Calculated properties

| Formula | Case | Theory | Mean length of its Mo-Mo bonds to the surface (before the kick) [Å] | Mean length of its Mo-H bonds to the surface (before the kick) [Å] | Mean length of its H-Mo bonds to the surface (before the kick) [Å] | Mo-H bond length within the group (before the kick) [Å] | Total Bader charge of the group (before the kick) [e] | Bader charge of the kicked Mo (before the kick) [e] |
|---|---|---|---|---|---|---|---|---|
| initially clean Mo(110) with 10.7 H atoms added per nm² | recoil ejection of MoH from the surface, outward normal recoil on the MoH moiety as a whole, bridging ligands shared with neighbours included, surface coordination 10 Mo-Mo/2 Mo-H/2 H-Mo, Mo 1.06 Å down from the highest atom, 0.84 nm² surface cell, 0 K | r2SCAN | 2.88 | 1.98 | 2.02 | 1.91 | -0.07 | 0.35 |